First-principles data

| Formula | System | Method | Remark | Result |
|---|---|---|---|---|
| a-InGaZnO (In:Ga:Zn = 4:1:1) | O atom (neighbours In at 2.04 Å (which has 6 O), In at 2.07 Å (5 O), In at 2.18 Å (6 O)), quenched structure 6, no defects | HSE06 ΔSCF on r²SCAN geometries | not checked against measurements; a learned potential made the glass | ΔEB(O 1s) with respect to the pristine-film O average -0.31 eV |
| Si0.5Ge0.5(100), with OH on each dimer's Si and H on its Ge, on alternate sides of the row | O atom (bonded to Ru; one of 2 alike) of intact adsorbed RuO4, coverage 0.82 per nm² | HSE06 ΔSCF on r²SCAN+rVV10 geometries | not checked against measurements; one random arrangement of the alloy; at best metastable, as a reacted form is lower; a bond of the surface opens; less sure, as electrons probably drifted into a level that the hole pulls down | O 1s XPS chemical shift referenced to the O atom bonded to Ru in the free RuO4 molecule -4.55 eV |